{"formula": "D0₂₃-ZrAl₃(110) (Al-terminated) with an adlayer of C atoms", "case": "A = 1.47 nm²", "xc": "RPBE//rev-vdW-DF2", "remark": "not checked against measurements", "mean formation energy per adsorbate at 0.7 per nm², against CH₄(g) and H₂(g) [eV]": 2.42}
{"formula": "adlayer of hfac on Al/Cu-terminated η2-CuAl(001) (axes b < c < a)", "case": "1.48 nm² cell, hfac: hexafluoroacetylacetonate", "xc": "r²SCAN+rVV10//rev-vdW-DF2", "remark": "not checked against measurements", "average formation energy ΔE_form per adsorbed species at 2.7 adsorbates/nm², with gaseous H₂O, CH₄, HF and H₂ as references [eV]": 7.86}
{"formula": "F overlayer of adatoms on Al-terminated Ni₂Al₃(10-11)", "case": "A = 1.21 nm²", "xc": "r²SCAN+rVV10//rev-vdW-DF2", "remark": "not checked against measurements; the surface itself rearranges", "average formation energy per adsorbate at a coverage of 6.6 nm⁻², relative to gas-phase F₂ [eV]": -4.89, "average formation energy per adsorbate at a coverage of 8.3 nm⁻², relative to gas-phase F₂ [eV]": -4.87, "average formation energy per adsorbate at a coverage of 10.8 nm⁻², relative to gas-phase F₂ [eV]": -4.84, "average formation energy per adsorbate at a coverage of 12.4 nm⁻², relative to gas-phase F₂ [eV]": -4.82, "average formation energy per adsorbate at a coverage of 17.4 nm⁻², relative to gas-phase F₂ [eV]": -4.73}